Calculated properties

r2SCAN gives Y2MgPd2 (Immm) a wavelength of the reflectance dip of 420 nm and a reflectance R(λ_dip) of 35 %.

r2SCAN gives Ba2Ca3Pt2 (C2/m, No. 12) a wavelength of the reflectance dip of 440 nm and a reflectance R(λ_dip) of 30 %.

r2SCAN predicts that BaNi2Sn2 (P4/nmm, No. 129) has a wavelength of the reflectance dip of 400 nm and a reflectance R(λ_dip) of 31 %.

r2SCAN gives Mg4NiPd3 (R-3m, No. 166) a wavelength of the reflectance dip of 440 nm and a reflectance R(λ_dip) of 49 %.

r2SCAN gives ErPt2Si (Pnma) a wavelength of the reflectance dip of 740 nm and a reflectance R(λ_dip) of 46 %.

r2SCAN gives Ba2Mg4InSi3 (P-4m2) a wavelength of the reflectance dip of 650 nm and a reflectance R(λ_dip) of 39 %.

r2SCAN gives TaRuRhZn (F-43m) a wavelength of the reflectance dip of 500 nm and a reflectance R(λ_dip) of 46 %.

r2SCAN gives LuPt (Pnma) a wavelength of the reflectance dip of 540 nm and a reflectance R(λ_dip) of 43 %.

r2SCAN predicts that HfRh4Al3 (R-3m) has a wavelength of the reflectance dip of 420 nm and a reflectance R(λ_dip) of 38 %.

r2SCAN predicts that MgRuPdSn (F-43m, No. 216) has a wavelength of the reflectance dip of 480 nm and a reflectance R(λ_dip) of 36 %.

r2SCAN gives ScNiCuAl (F-43m, No. 216) a wavelength of the reflectance dip of 410 nm and a reflectance R(λ_dip) of 34 %.

r2SCAN predicts that Zr2ZnAs (Amm2, No. 38) has a wavelength of the reflectance dip of 520 nm and a reflectance R(λ_dip) of 39 %.

r2SCAN predicts that Zr2IrZn (P21/m, No. 11) has a wavelength of the reflectance dip of 480 nm and a reflectance R(λ_dip) of 44 %.

r2SCAN predicts that YSc2AgN (P4/mmm, No. 123) has a wavelength of the reflectance dip of 410 nm and a reflectance R(λ_dip) of 33 %.

r2SCAN predicts that ThRu3B2 (P6/mmm, No. 191) has a wavelength of the reflectance dip of 450 nm and a reflectance R(λ_dip) of 45 %.

r2SCAN gives Mg3Au4Al2 (C2/m) a wavelength of the reflectance dip of 520 nm and a reflectance R(λ_dip) of 68 %.